Simulation summary

Task: estimate the r2SCAN+SOC result for VNa4Se4 (space group P4_2/nmc).
Answer: mL(Se) with spins along the c direction 0.003 μB and orbital moment of Se for a-axis magnetisation 0.002 μB

Task: estimate the r2SCAN+SOC result for NiCrAs (space group Pnma).
Answer: Cr orbital moment for magnetization along the b axis -0.009 μB, As orbital moment for magnetization along the b axis 0.004 μB and orbital moment of Cr for a-axis magnetisation -0.007 μB

Task: estimate the r2SCAN+SOC result for Zr2VAu (space group P4/mmm).
Answer: mL(Zr) with spins along the c direction -0.001 μB

Q: What does r2SCAN+SOC give for FeNi5Pt2 (space group I4/mmm)?
A: The mL(Fe) with spins along the c direction is 0.048 μB, the mL(Pt) with spins along the c direction is 0.063 μB, the orbital moment of Fe for a-axis magnetisation is 0.049 μB and the orbital moment of Pt for a-axis magnetisation is 0.083 μB.

Q: What does r2SCAN+SOC give for AlMn6Ge (space group P4/mmm)?
A: The mL(Al) with spins along the c direction is -0.002 μB and the orbital moment of Al for a-axis magnetisation is 0.001 μB.

Task: estimate the r2SCAN+SOC result for PtPd8Co2 (space group C2/m).
Answer: μ_orb of Co (spins ∥ [0.31 0 1]) 0.096 μB and μ_orb of Pt (spins ∥ [0.31 0 1]) 0.096 μB

Task: estimate the r2SCAN+SOC result for Ti2MnAu (space group P4/mmm).
Answer: mL(Mn) with spins along the c direction 0.011 μB, orbital moment of Ti for a-axis magnetisation -0.011 μB and orbital moment of Mn for a-axis magnetisation 0.008 μB

Q: What does r2SCAN+SOC give for Mn4NbP2 (space group P4_2/mnm)?
A: The mL(Mn) with spins along the c direction is 0.023 μB and the orbital moment of Mn for a-axis magnetisation is 0.019 μB.

Task: estimate the r2SCAN+SOC result for LaFe2GeP (space group I4mm).
Answer: μ_orb of Fe (spins ∥ [1 −1 0]) 0.071 μB and μ_orb of Fe (spins ∥ [110]) 0.064 μB

Q: What does r2SCAN+SOC give for CuPt6Fe5 (space group Cmmm)?
A: The orbital moment of Cu for a-axis magnetisation is -0.004 μB.

Q: What does r2SCAN+SOC give for LaVP2O8 (space group C2/m)?
A: The μ_orb of V (spins ∥ [0.11 0 1]) is -0.038 μB.

Task: estimate the r2SCAN+SOC result for GaCr4C2P (space group P-6m2).
Answer: mL(Ga) with spins along the c direction -0.002 μB and orbital moment of Ga for a-axis magnetisation 0.000 μB

Q: What does r2SCAN+SOC give for ZrMnAl2 (space group Cmcm)?
A: The Zr orbital moment for magnetization along the b axis is -0.009 μB, the Mn orbital moment for magnetization along the b axis is 0.018 μB, the orbital moment of Zr for a-axis magnetisation is -0.018 μB and the orbital moment of Mn for a-axis magnetisation is 0.021 μB.

Q: What does r2SCAN+SOC give for chromium monogermanide (space group P2_13)?
A: The mL(Cr) with spins along the c direction is -0.011 μB and the Cr orbital moment for magnetization along the b axis is -0.011 μB.

Task: estimate the r2SCAN+SOC result for Fe2SrGe2 (space group C2/m).
Answer: μ_orb of Fe (spins ∥ [1 0 0.16]) 0.072 μB, μ_orb of Ge (spins ∥ [1 0 0.16]) 0.000 μB, Fe orbital moment for magnetization along the b axis 0.063 μB and Ge orbital moment for magnetization along the b axis 0.002 μB

Q: What does r2SCAN+SOC give for Fe4IrGa (space group P4/mmm)?
A: The mL(Ir) with spins along the c direction is 0.126 μB, the mL(Ga) with spins along the c direction is -0.004 μB, the orbital moment of Ir for a-axis magnetisation is 0.111 μB and the orbital moment of Ga for a-axis magnetisation is -0.002 μB.

Q: What does r2SCAN+SOC give for Zn2Ir2CoFeTa2 (space group P-4m2)?
A: The μ_orb of Fe (spins ∥ [110]) is 0.072 μB, the mL(Fe) with spins along the c direction is 0.076 μB and the mL(Co) with spins along the c direction is 0.049 μB.

Q: What does r2SCAN+SOC give for IrCo5Zr6 (space group Cmmm)?
A: The Ir orbital moment for magnetization along the b axis is 0.033 μB and the orbital moment of Ir for a-axis magnetisation is 0.033 μB.

Q: What does r2SCAN+SOC give for Cu2CrTe4 (space group P-42m)?
A: The mL(Te) with spins along the c direction is 0.027 μB and the orbital moment of Te for a-axis magnetisation is 0.018 μB.

Task: estimate the r2SCAN+SOC result for MnGeSe3 (space group P21/m).
Answer: μ_orb of Mn (spins ∥ [1 0 −0.23]) 0.027 μB and Mn orbital moment for magnetization along the b axis 0.026 μB

Task: estimate the r2SCAN+SOC result for TiCr2Tl2Se6 (space group C2/m).
Answer: μ_orb of Cr (spins ∥ [1 0 −0.17]) -0.005 μB and Cr orbital moment for magnetization along the b axis -0.003 μB

Task: estimate the r2SCAN+SOC result for MnLaTeO6 (space group C2/c).
Answer: μ_orb of Mn (spins ∥ [1 0 −0.42]) -0.023 μB and μ_orb of Mn (spins ∥ [1 0 0.63]) -0.003 μB

Q: What does r2SCAN+SOC give for Ca2VO3 (space group P-3m1)?
A: The μ_orb of V (spins ∥ [0.03 0.06 1]) is -0.026 μB and the μ_orb of V (spins ∥ [0.50 1 −0.01]) is -0.022 μB.

Task: estimate the r2SCAN+SOC result for PdCo3Sc2 (space group P6_3/mmc).
Answer: mL(Sc) with spins along the c direction -0.012 μB, orbital moment of Sc for a-axis magnetisation -0.012 μB and orbital moment of Pd for a-axis magnetisation 0.003 μB

Task: estimate the r2SCAN+SOC result for FeHfSi (space group P-62m).
Answer: μ_orb of Fe (spins ∥ [120]) 0.069 μB

Q: What does r2SCAN+SOC give for Co2MgY2 (space group Immm)?
A: The μ_orb of Co (spins ∥ [1 −0.46 0]) is 0.065 μB and the μ_orb of Co (spins ∥ [0.82 1 0]) is 0.069 μB.

Q: What does r2SCAN+SOC give for CuPt4Ni (space group P4/mmm)?
A: The mL(Ni) with spins along the c direction is 0.021 μB and the orbital moment of Ni for a-axis magnetisation is 0.000 μB.

Q: What does r2SCAN+SOC give for VAl2GaO6 (space group R3)?
A: The μ_orb of V (spins ∥ [−0.09 −0.04 1]) is -0.023 μB and the μ_orb of V (spins ∥ [0.01 1 0]) is -0.035 μB.

Q: What does r2SCAN+SOC give for Al3Rh4Fe (space group P4/mmm)?
A: The mL(Fe) with spins along the c direction is 0.065 μB, the mL(Rh) with spins along the c direction is 0.015 μB, the orbital moment of Fe for a-axis magnetisation is 0.046 μB and the orbital moment of Rh for a-axis magnetisation is 0.016 μB.

Q: What does r2SCAN+SOC give for ZnIr2Ni5 (space group Fmm2)?
A: The Ir orbital moment for magnetization along the b axis is 0.056 μB and the mL(Ir) with spins along the c direction is 0.098 μB.

Task: estimate the r2SCAN+SOC result for KCr3Se3 (space group P63/m).
Answer: mL(Se) with spins along the c direction 0.004 μB

Q: What does r2SCAN+SOC give for AuIrNi2 (space group P4/mmm)?
A: The mL(Ni) with spins along the c direction is 0.029 μB, the mL(Ir) with spins along the c direction is 0.112 μB, the orbital moment of Ni for a-axis magnetisation is 0.021 μB and the orbital moment of Ir for a-axis magnetisation is 0.079 μB.